Simulation summary

formula, space group, system, functional, remark, energy of substitution [eV]
La2PtAl6Si4, #166, "substitutional tin on the silicon site (SnSi) (site 1 of 2), 1 in every 16 substituted", r2SCAN, -, 0.57
CoPt4Ni4, #139, "substitutional iron on the nickel site (FeNi), 1 in every 12 substituted", OFR2, doubtful: it includes the strain energy of another functional's geometry, -0.53
K2NaIrCl6, #87, "substitutional iodine on the chlorine site (ICl) (2-fold site), 1 in every 18 substituted", optPBE-vdW, doubtful: it includes the strain energy of another functional's geometry, 0.89
Mg5ZnGa2, #194, "substitutional indium on the zinc site (InZn), 1 in every 6 substituted", N12, doubtful: it includes the strain energy of another functional's geometry, 0.47
Se2Cl, #12, "substitutional antimony on the selenium site (SbSe) (3-fold site), 1 in every 24 substituted", HSE06+D3(BJ), doubtful: it includes the strain energy of another functional's geometry, -0.36
SrY2Al9, #166, "substitutional barium on the strontium site (BaSr), 1 in every 4 substituted", MS0, doubtful: it includes the strain energy of another functional's geometry, -0.05
Nb2InC MAX phase, P63/mmc, "Al substituting for In, 1 in 8", PBEsol, -, -0.14
RbKAuAs, Ama2, "Cd substituting for Au, 1 in 8", MACE-MPA-0 (machine-learned potential), doubtful: it relaxed to a cell whose proportions differ from the given one's by over 8%, 0.68